First-principles data

Formula; Space group; Case; Method; Remark; Result
loss of one H atom from adsorbed CH3CH(CH3)CH3 to the Al/Ru-terminated RuAl(110) surface, leaving CH3C(CH3)CH3* and H*; -; -; rev-vdW-DF2; not checked against measurements; reaction energy (each species adsorbed separately) 0.21 eV
monoclinic gallium oxide; -; Au_Ga center, net charge -2, at the Ga lattice position having 6 O atoms 1.94 to 2.07 Å away; DFT (r2SCAN); -; "Bader charge of O (one atom 3.2 Å from the defect's centre) -1.28 e; Bader charge of Ga (mean over 2 atoms 3.3 Å from the defect's centre) 2.00 e; Bader charge of O (one atom 3.3 Å from the defect's centre) -1.29 e"
cubic rocksalt (B1) ZnO with 16.7% manganese substitution on the cation sublattice; -; fully relaxed Zn40Mn8O48 supercell, one special quasi-random structure; r²SCAN+rVV10; -; "volume per cation site 19.64 Å³; net spin moment of the cell (from a start with parallel spins) 40 μB"
alpha-quartz silica; P3221; Ag_Si center, total magnetization (μB): 1 for q = 0, 0 for q = -1; hybrid DFT (HSE06); "a lower electronic state was found; such energies were too low in their lab check"; "vertical emission energy if radiative (electron capture at charge 0) 4.52 eV; vertical photoionization energy (electron release from charge -1) 6.68 eV; vertical emission energy if radiative (hole capture at charge -1) 1.14 eV; vertical photoionization energy (hole release from charge 0) 3.30 eV"
Cl loss from SiClN(C(CH3)(NCH3))(CH3)* to give SiN(C(CH3)(NCH3))(CH3)* + Cl* on the Co/Si-terminated (110) facet of CoSi2; -; -; optB88-vdW//rev-vdW-DF2; "the same calculation in rev-vdW-DF2 missed its lab check; the saddle is mainly another motion than the bond's breaking"; activation barrier from the adsorbed reactant 0.93 eV
first intermediate in the cleavage of the V–O bond of the V2O5 cluster model VO(OH)2-OVO(OH)2 by HCl in aqueous solution; -; "3 further explicit waters, etchant at 1 mol/L, its parts already together, a path on which the metal first binds the new group; at this point: with the bond whole and a new group other than water on the metal"; B3LYP-D4/C-PCM; -; "V-O distance (bond to the leaving group) 1.798 Å; V-Cl distance (new bond) 2.230 Å; angle between the new bond and the bond to the leaving group 110 degrees"
rhombohedral LaAlO3; R-3c; Er on Al's site; DD-RSH-CAM; "a charge may not be stable; a further charge may be stable"; highest stable charge 1 e
ordered Mg0.5Zn0.5O; Pmc21; Be_Zn center, atomically ordered alloy; DFT (r2SCAN); -; Bader charge of the Be atom (defect charge 0) 1.77 e
amorphous oxide with a metal composition of In:Ga:Zn = 2:1:3; -; O atom (of those within 4 Å) whose 1s level changes most at an O vacancy (charge +2); r²SCAN with half a core hole; "such values missed their lab check; a learned potential made the glass; some sites include a lasting rearrangement of the glass"; "onset of the O K-edge absorption (where the cross-section reaches 0.25 Mb, with 1 eV broadening, calibrated to ZnO's measured peak, mean over the 7 sites where it's bonded to 1 In and 3 Zn) 531.38 eV; centroid of the O K-edge absorption (over 528 to 548 eV, with 1 eV broadening, calibrated to ZnO's measured peak, mean over 30 sites) 538.61 eV; centroid of the O K-edge absorption (over 528 to 548 eV, with 1 eV broadening, calibrated to ZnO's measured peak, lowest of 30 sites) 537.89 eV; centroid of the O K-edge absorption (over 528 to 548 eV, with 1 eV broadening, calibrated to ZnO's measured peak, highest of 30 sites) 539.19 eV; scatter (1σ) of the centroid of the O K-edge absorption (over 30 sites) 0.30 eV; centroid of the O K-edge absorption (over 528 to 548 eV, with 1 eV broadening, calibrated to ZnO's measured peak, mean over the 3 sites where it's bonded to 3 In and 1 Zn) 538.32 eV"
hydroxylated monoclinic ZrO2(-111) surface (4.5 bridging OH/nm²); -; "Hf atom (in Cl2Hf; bonded to 2 Cl, and to 4 O of the surface) of the adsorbed product of the step O-H* + O-HfCl3* → (O)2HfCl2* + HCl (earlier: HfCl4 binds at O-H and loses Cl as HCl), adsorption density 0.75 nm⁻²"; r²SCAN ΔSCF on r²SCAN+rVV10 geometries; "not checked against measurements; the product may have lower forms; less sure for a transition metal in a compound"; "core-level Hf 4f7/2 binding-energy shift (relative to Hf bonded to 4 Cl in gaseous HfCl4) -3.79 eV; initial-state part of the Hf 4f7/2 shift (relative to Hf bonded to 4 Cl in gaseous HfCl4) -2.60 eV; final-state (screening) part of the Hf 4f7/2 shift (relative to Hf bonded to 4 Cl in gaseous HfCl4) -1.19 eV"
reaction MoH2Cp2* → MoHCp2* + H* on Mo(110) precovered with 11.4 O per nm²; -; lateral cell area: 1.75 nm²; optB88-vdW//rev-vdW-DF2; "the same calculation in rev-vdW-DF2 missed its lab check on clean surfaces' barriers; the layer has a lower arrangement that the search missed; the barrier may be far too high, as the path may not begin at the reactant's lowest pose; the layer rearranges into a higher form than its reference, and a lower one may exist; only an estimate, as no saddle converged"; "energy of the transition state relative to the gas-phase reactant -1.38 eV; energy of the transition state less that on the clean surface, both relative to the gas 2.90 eV"
hydroxyl-terminated alpha-Al2O3(0001) with 5.1 terminal and 5.1 bridging OH groups per square nanometer; -; "C atom (in C9H17N2Zr; bonded to 3 H and N; one of 4 alike) of the adsorbed product of the step O-H* + ZrCp(NMe2)3 → O-Zr(C5H5)(NMe2)2* + HNMe2, adsorption density 0.73 nm⁻²"; HSE06 ΔSCF on r²SCAN+rVV10 geometries; "not checked against measurements; the product may have lower forms"; core-level C 1s binding-energy shift (relative to C bonded to 3 H and N in gaseous ZrCp(NMe2)3) 0.90 eV
amorphous In-Ga oxide (In:Ga = 1:1); -; "In atom (bonded to 6 O; 3.90 Å from the defect) at an O vacancy holding one H (charge +1; as H on metal; the missing O was bonded to 2 In and 1 Ga; nearest metals Ga at 1.7 Å, In at 2.2 Å, In at 2.3 Å, In at 3.6 Å and In at 3.7 Å)"; LAK on r²SCAN geometries; "such values missed their lab check, which had only other elements; a learned potential made the glass"; quadrupole coupling C_Q of ¹¹⁵In -197 MHz
α-quartz GeO2; P3121; Al on Ge's site next to Si on Ge's site, charge +1, spin 1, about C1 symmetry, nucleus: Si with 4 O at 1.60 to 1.70 Å, part of the defect, 4.53 Å from the atom with the most spin; hybrid DFT (HSE06); the isotropic part lacks core polarization; "principal ²⁹Si hyperfine value (smallest in size) 13.6 MHz; principal ²⁹Si hyperfine value (middle in size) 14.3 MHz; principal ²⁹Si hyperfine value (largest in size) 15.1 MHz"
amorphous Ga-Zn-O with Ga:Zn = 1:5; -; "O atom (bonded to 2 Ga and 1 Zn; 3.37 Å from the defect) at interstitial H (charge +1; as a hydroxyl; nearest metals Zn at 2.4 Å, Zn at 2.6 Å, Zn at 3.1 Å, Ga at 3.1 Å and Zn at 3.1 Å)"; DFT (r2SCAN); "such values missed their lab check; a learned potential made the glass"; "quadrupole coupling C_Q of ¹⁷O 5.34 MHz; field-gradient asymmetry η 0.27"
the transition state of the gas-phase protolysis WOCl3I + HI → WOCl2I2 + HCl; -; singlet path; ωB97X-D3(BJ); -; "magnitude of the imaginary frequency 412 cm-1; total Hirshfeld charge on the first reactant's atoms -0.16 e"